Q: What does RPA@r2SCAN give for SrIn5 in #191 (remark: doubtful: it includes the strain energy of another functional's geometry)?
A: The E_f is -0.24 eV atom⁻¹.

Q: What does hybrid DFT (HSE06) give for AgCuGa2SeSTe2 in P1?
A: The E_f is -0.49 eV atom⁻¹.

Q: What does BLYP+D3 give for Mg3HgO4 in Pmmm?
A: The E_f is -2.32 eV atom⁻¹.

Q: What does MACE-MPA-0 (machine-learned potential) give for La4Zn4Ge2InSn in #44?
A: The E_f is -0.61 eV atom⁻¹.